Calculated properties

hybrid DFT (HSE06) run on Ba2TiO4 in P21/c, O vacancy, site 4e at 0.33 0.24 0.81 finished: (2+/+) charge transition level above the VBM = 3.45 eV, (2+/+) charge transition level below the CBM = 2.32 eV, (+/0) charge transition level above the VBM = 3.93 eV, (+/0) charge transition level below the CBM = 1.84 eV, (0/−) charge transition level above the VBM = 5.35 eV, (0/−) charge transition level below the CBM = 0.42 eV
r²SCAN with HSE06 band edges run on sulvanite-type Cu3VSe4, native selenium interstitial (Se_i) finished: (2+/0) charge transition level above the VBM = 0.18 eV, (2+/0) charge transition level below the CBM = 1.55 eV, (0/−) charge transition level above the VBM = 1.14 eV, (0/−) charge transition level below the CBM = 0.60 eV